DFT results

1. α-TeO2 [P41212], Ta on Te's site: r2SCAN Bader charge of the Ta atom in charge state +1 2.94 e, Bader charge of the Ta atom in charge state -1 3.00 e
2. ζ-Nb2O5, point defect Ta_Nb: r2SCAN Bader charge of the Ta atom in charge state 0 3.04 e
3. Al7BN8 [Cm, no. 8], point defect Ta_Al, ordered alloy, Wyckoff position 4b, coordinated by 4 N at an average distance of 1.90 Å: r2SCAN Bader charge of the Ta atom in charge state +2 2.52 e, Bader charge of the Ta atom in charge state +1 2.17 e, Bader charge of the Ta atom in charge state 0 1.68 e, Bader charge of the Ta atom in charge state -1 1.22 e, Bader charge of the Ta atom in charge state -3 0.92 e
4. cubic CeO2, point defect Ta_Ce: r2SCAN (remark: this charge state isn't settled) Bader charge of the Ta atom in charge state +2 3.01 e
5. zinc-blende CdS, point defect Ta_Cd: r2SCAN Bader charge of the Ta atom in charge state +3 2.16 e, Bader charge of the Ta atom in charge state +2 1.96 e, Bader charge of the Ta atom in charge state +1 1.70 e
6. 2H-MoSe2, point defect Ta_Mo: r2SCAN+rVV10 Bader charge of the Ta atom in charge state -1 1.61 e
7. Si, point defect Ta_i: r2SCAN (remark: may be far off, from a poor partition) Bader charge of the Ta atom in charge state +2 0.98 e, Bader charge of the Ta atom in charge state 0 0.74 e, Bader charge of the Ta atom in charge state -1 0.66 e
8. wurtzite BeO, point defect Ta_Be: r2SCAN (remark: this charge state isn't settled) Bader charge of the Ta atom in charge state 0 1.49 e
9. HfZrO4 [Cmmm], Ta on Zr's site: r2SCAN (remark: this charge state isn't settled) Bader charge of the Ta atom in charge state -2 2.25 e, Bader charge of the Ta atom in charge state -3 2.13 e
10. InSb, point defect Ta_i: r2SCAN+rVV10 Bader charge of the Ta atom in charge state +2 0.82 e
11. α-quartz GeO2 [P3121, no. 152], point defect Ta_Ge: r2SCAN Bader charge of the Ta atom in charge state +1 2.96 e, Bader charge of the Ta atom in charge state -1 3.00 e
12. zinc-blende GaSb [F-43m], Ta on Ga's site: r2SCAN+rVV10 Bader charge of the Ta atom in charge state +1 1.10 e, Bader charge of the Ta atom in charge state 0 0.99 e
13. GaN, point defect Ta_i: r2SCAN (remark: the guest may have taken a host atom's site) Bader charge of the Ta atom in charge state +4 2.45 e, Bader charge of the Ta atom in charge state +3 2.32 e, Bader charge of the Ta atom in charge state +2 1.99 e
14. cubic perovskite SrTiO3, point defect Ta_i: r2SCAN Bader charge of the Ta atom in charge state +5 2.80 e
15. alpha-SnO [P4/nmm, no. 129], point defect Ta_Sn: r2SCAN+rVV10 Bader charge of the Ta atom in charge state +2 2.27 e, Bader charge of the Ta atom in charge state +1 2.02 e